| compound | case | theory | quadrupole coupling eQVzz/h of ⁶⁹Ga [MHz] | net spin on the atom (in its Voronoi cell) [electrons] |
|---|---|---|---|---|
| GaN | substitutional antimony impurity at the gallium site (SbGa), charge +1, spin 1/2, about C3v symmetry, nucleus: Ga with 4 N at 1.93 to 1.96 Å, 1.96 Å from the atom with the most spin, mean of 3 alike | DD-PBE0 on HSE06 geometries | 11.1 | 0.002 |